{"compound": "interstitial N at an asymmetric Σ75 (3 -4 0)/(2 -11 10) GB in fcc Cu, 52.2°", "system": "position 12 in the MLIP stability order of 90 sites (most stable = 1), coverage of 1.04 solute atoms per nm²", "method": "PBEsol", "remark": "not checked against measurements", "solute segregation energy with respect to the most stable solute site in bulk Cu (negative for attraction) [eV]": -0.63}